Simulation summary

According to r²SCAN, the vacancy–H complex (Va<sub>O</sub>–H<sub>i</sub>) in baddeleyite-type hafnium oxide (O site (3 × Hf, 2.04–2.14 Å), q = +1) (remark: such values missed their lab check; the H fills the vacancy) has an initial-state O 1s binding-energy shift from the perfect crystal (one atom 2.4 Å from the defect's centre) of 0.50 eV, an initial-state O 1s binding-energy shift from the perfect crystal (one atom 2.5 Å from the defect's centre) of 0.37 eV, an initial-state O 1s binding-energy shift from the perfect crystal (mean over 3 atoms 2.7 Å from the defect's centre) of 0.29 eV, an initial-state O 1s binding-energy shift from the perfect crystal (one atom 2.8 Å from the defect's centre) of 0.29 eV, an initial-state O 1s binding-energy shift from the perfect crystal (mean over 3 atoms 2.9 Å from the defect's centre) of 0.23 eV and an initial-state O 1s binding-energy shift from the perfect crystal (one atom 3.3 Å from the defect's centre) of 0.21 eV.
According to r²SCAN, a Ga interstitial in beta-gallium oxide (net charge +1 e) (remark: such values missed their lab check) has an initial-state O 1s binding-energy shift from the perfect crystal (mean over 2 atoms 2.0 Å from the defect's centre, the 3rd highest in value of 3 sorts there) of 0.17 eV, an initial-state O 1s binding-energy shift from the perfect crystal (one atom 2.0 Å from the defect's centre, the 2nd highest in value of 3 sorts there) of 0.30 eV, an initial-state O 1s binding-energy shift from the perfect crystal (one atom 2.0 Å from the defect's centre, the highest in value of 3 sorts there) of 1.20 eV, an initial-state O 1s binding-energy shift from the perfect crystal (one atom 3.1 Å from the defect's centre) of 0.59 eV, an initial-state O 1s binding-energy shift from the perfect crystal (mean over 2 atoms 3.2 Å from the defect's centre) of 0.53 eV and an initial-state O 1s binding-energy shift from the perfect crystal (one atom 3.4 Å from the defect's centre) of 0.21 eV.
At the r²SCAN level, an oxygen–silicon divacancy (Va<sub>O</sub>–Va<sub>Si</sub>) in α-quartz silica (P3<sub>2</sub>21, trigonal) (net charge -2 e) (remark: such values missed their lab check) shows an initial-state O 1s binding-energy shift from the perfect crystal (one atom 3.3 Å from the defect's centre, the higher in value of 2 sorts there) of -0.96 eV, an initial-state O 1s binding-energy shift from the perfect crystal (one atom 3.5 Å from the defect's centre) of -4.85 eV, an initial-state O 1s binding-energy shift from the perfect crystal (one atom 3.9 Å from the defect's centre) of -2.37 eV, an initial-state O 1s binding-energy shift from the perfect crystal (one atom 4.7 Å from the defect's centre) of -2.10 eV, an initial-state O 1s binding-energy shift from the perfect crystal (one atom 4.8 Å from the defect's centre) of -1.97 eV and an initial-state O 1s binding-energy shift from the perfect crystal (one atom 5.6 Å from the defect's centre) of -2.11 eV.
At the r²SCAN level, the Ga–N complex (Ga<sub>Zn</sub>–N<sub>O</sub>) in IGZO (P2/m, monoclinic) (defect of net charge 0 at the O position 1.89–1.90 Å from 2 Ga atoms and 1.99–2.34 Å from 2 Zn atoms, row-wise Ga/Zn order) (remark: such values missed their lab check) shows an initial-state O 1s binding-energy shift from the perfect crystal (mean over 2 atoms 2.2 Å from the defect's centre, the lower in value of 2 sorts there) of -0.17 eV, an initial-state O 1s binding-energy shift from the perfect crystal (one atom 2.2 Å from the defect's centre, the higher in value of 2 sorts there) of 0.06 eV, an initial-state O 1s binding-energy shift from the perfect crystal (one atom 3.0 Å from the defect's centre) of 0.06 eV, an initial-state O 1s binding-energy shift from the perfect crystal (mean over 2 atoms 3.4 Å from the defect's centre) of 0.08 eV, an initial-state O 1s binding-energy shift from the perfect crystal (mean over 2 atoms 3.5 Å from the defect's centre) of 0.07 eV and an initial-state O 1s binding-energy shift from the perfect crystal (mean over 2 atoms 3.9 Å from the defect's centre) of 0.09 eV.
At the r²SCAN level, a vacancy of O in alpha-quartz GeO2 (P3121) (charge 0) (remark: such values missed their lab check) shows an initial-state O 1s binding-energy shift from the perfect crystal (one atom 2.8 Å from the defect's centre, the higher in value of 2 sorts there) of -0.05 eV, an initial-state O 1s binding-energy shift from the perfect crystal (one atom 2.9 Å from the defect's centre) of -0.21 eV, an initial-state O 1s binding-energy shift from the perfect crystal (one atom 3.0 Å from the defect's centre) of 0.13 eV, an initial-state O 1s binding-energy shift from the perfect crystal (mean over 2 atoms 3.2 Å from the defect's centre) of 0.03 eV, an initial-state Ge 2p binding-energy shift from the perfect crystal (one atom 3.3 Å from the defect's centre) of 0.00 eV and an initial-state O 1s binding-energy shift from the perfect crystal (one atom 3.5 Å from the defect's centre) of 0.09 eV.
At the r²SCAN level, interstitial H next to interstitial O in monoclinic ZrO2 (P21/c) (charge -1) (remark: such values missed their lab check) shows an initial-state O 1s binding-energy shift from the perfect crystal (one atom 0.5 Å from the defect's centre) of 0.23 eV, an initial-state O 1s binding-energy shift from the perfect crystal (one atom 2.2 Å from the defect's centre) of -0.31 eV, an initial-state O 1s binding-energy shift from the perfect crystal (one atom 2.3 Å from the defect's centre) of -0.28 eV, an initial-state O 1s binding-energy shift from the perfect crystal (one atom 2.4 Å from the defect's centre, the lower in value of 2 sorts there) of -0.57 eV, an initial-state O 1s binding-energy shift from the perfect crystal (one atom 2.4 Å from the defect's centre, the higher in value of 2 sorts there) of -0.12 eV and an initial-state O 1s binding-energy shift from the perfect crystal (one atom 2.6 Å from the defect's centre) of -0.38 eV.
According to r²SCAN, the F–H complex (F<sub>O</sub>–H<sub>i</sub>) in zircon-type hafnium silicate (net charge 0 e) (remark: such values missed their lab check) has an initial-state O 1s binding-energy shift from the perfect crystal (mean over 2 atoms 3.2 Å from the defect's centre) of -0.06 eV, an initial-state O 1s binding-energy shift from the perfect crystal (one atom 3.3 Å from the defect's centre) of -0.04 eV, an initial-state O 1s binding-energy shift from the perfect crystal (one atom 4.2 Å from the defect's centre) of 0.18 eV and an initial-state O 1s binding-energy shift from the perfect crystal (one atom 4.8 Å from the defect's centre) of -0.17 eV.
At the r²SCAN level, the F–vacancy complex (F<sub>O</sub>–Va<sub>O</sub>) in zinc oxide (net charge +1 e) (remark: such values missed their lab check) shows an initial-state O 1s binding-energy shift from the perfect crystal (mean over 2 atoms 2.7 Å from the defect's centre, the lower in value of 2 sorts there) of 0.47 eV, an initial-state O 1s binding-energy shift from the perfect crystal (mean over 2 atoms 2.7 Å from the defect's centre, the higher in value of 2 sorts there) of 0.54 eV, an initial-state O 1s binding-energy shift from the perfect crystal (one atom 4.0 Å from the defect's centre) of 0.42 eV, an initial-state O 1s binding-energy shift from the perfect crystal (mean over 2 atoms 4.2 Å from the defect's centre) of 0.34 eV and an initial-state O 1s binding-energy shift from the perfect crystal (one atom 4.6 Å from the defect's centre) of 0.39 eV.
At the r²SCAN level, the Si–vacancy complex (Si<sub>Hf</sub>–Va<sub>O</sub>) in ordered Hf<sub>0.5</sub>Zr<sub>0.5</sub>O<sub>2</sub> (Pc, monoclinic) (polar orthorhombic, layer-by-layer Hf/Zr ordering on (001), defect charge 0, O site (nearest neighbors: 2 Hf at 2.04–2.13 Å, 1 Zr at 2.17 Å)) (remark: such values missed their lab check) shows an initial-state O 1s binding-energy shift from the perfect crystal (one atom 3.2 Å from the defect's centre, the lower in value of 2 sorts there) of -0.75 eV, an initial-state O 1s binding-energy shift from the perfect crystal (one atom 3.2 Å from the defect's centre, the higher in value of 2 sorts there) of -0.48 eV, an initial-state O 1s binding-energy shift from the perfect crystal (one atom 3.5 Å from the defect's centre, the lower in value of 2 sorts there) of -0.04 eV, an initial-state O 1s binding-energy shift from the perfect crystal (one atom 3.5 Å from the defect's centre, the higher in value of 2 sorts there) of 0.35 eV, an initial-state O 1s binding-energy shift from the perfect crystal (one atom 3.6 Å from the defect's centre, the lower in value of 2 sorts there) of 0.01 eV and an initial-state O 1s binding-energy shift from the perfect crystal (one atom 3.6 Å from the defect's centre, the higher in value of 2 sorts there) of 0.09 eV.
According to r²SCAN, the vacancy–H complex (Va<sub>O</sub>–H<sub>i</sub>) in cassiterite (tin dioxide) (net charge +1 e) (remark: such values missed their lab check; the H fills the vacancy) has an initial-state O 1s binding-energy shift from the perfect crystal (one atom 2.6 Å from the defect's centre) of 0.69 eV, an initial-state O 1s binding-energy shift from the perfect crystal (mean over 4 atoms 2.9 Å from the defect's centre, the lower in value of 2 sorts there) of 0.48 eV, an initial-state O 1s binding-energy shift from the perfect crystal (mean over 4 atoms 2.9 Å from the defect's centre, the higher in value of 2 sorts there) of 0.54 eV, an initial-state O 1s binding-energy shift from the perfect crystal (mean over 2 atoms 3.2 Å from the defect's centre) of 0.39 eV and an initial-state O 1s binding-energy shift from the perfect crystal (one atom 3.5 Å from the defect's centre) of 0.29 eV.
According to r²SCAN, a vacant N site in disilicon dinitride oxide (Cmc2<sub>1</sub>, orthorhombic) (net charge -1 e) (remark: such values missed their lab check) has an initial-state O 1s binding-energy shift from the perfect crystal (one atom 2.5 Å from the defect's centre) of -0.90 eV, an initial-state N 1s binding-energy shift from the perfect crystal (one atom 2.7 Å from the defect's centre, the 3rd highest in value of 3 sorts there) of -0.89 eV, an initial-state N 1s binding-energy shift from the perfect crystal (one atom 2.7 Å from the defect's centre, the 2nd highest in value of 3 sorts there) of -0.66 eV, an initial-state N 1s binding-energy shift from the perfect crystal (one atom 2.7 Å from the defect's centre, the highest in value of 3 sorts there) of -0.56 eV, an initial-state O 1s binding-energy shift from the perfect crystal (one atom 2.7 Å from the defect's centre) of -0.69 eV and an initial-state N 1s binding-energy shift from the perfect crystal (one atom 2.8 Å from the defect's centre) of -1.22 eV.
According to r²SCAN, a substitutional P impurity at the Al site in alpha-alumina (net charge -2 e) (remark: such values missed their lab check) has an initial-state O 1s binding-energy shift from the perfect crystal (mean over 3 atoms 1.9 Å from the defect's centre) of -0.62 eV, an initial-state O 1s binding-energy shift from the perfect crystal (mean over 3 atoms 2.8 Å from the defect's centre, the lower in value of 2 sorts there) of -1.86 eV, an initial-state O 1s binding-energy shift from the perfect crystal (mean over 3 atoms 2.8 Å from the defect's centre, the higher in value of 2 sorts there) of -0.49 eV, an initial-state O 1s binding-energy shift from the perfect crystal (mean over 3 atoms 4.6 Å from the defect's centre) of -0.98 eV and an initial-state O 1s binding-energy shift from the perfect crystal (one atom 4.7 Å from the defect's centre) of -0.98 eV.
At the r²SCAN level, Si on In's site next to a vacancy of In in bixbyite In2O3 (Ia-3) (charge -2, on the In site with 6 O at 2.18 Å and the In site with 6 O at 2.13 to 2.23 Å) (remark: such values missed their lab check) shows an initial-state O 1s binding-energy shift from the perfect crystal (one atom 3.3 Å from the defect's centre) of -0.32 eV, an initial-state O 1s binding-energy shift from the perfect crystal (one atom 3.7 Å from the defect's centre) of -1.60 eV and an initial-state O 1s binding-energy shift from the perfect crystal (mean over 2 atoms 3.9 Å from the defect's centre) of -1.58 eV.
According to r²SCAN, a substitutional Y impurity at the Ti site in rutile titanium dioxide (net charge -1 e) (remark: such values missed their lab check) has an initial-state O 1s binding-energy shift from the perfect crystal (mean over 2 atoms 2.1 Å from the defect's centre) of -0.16 eV, an initial-state O 1s binding-energy shift from the perfect crystal (mean over 4 atoms 2.2 Å from the defect's centre) of -0.32 eV and an initial-state O 1s binding-energy shift from the perfect crystal (mean over 4 atoms 3.4 Å from the defect's centre) of 0.09 eV.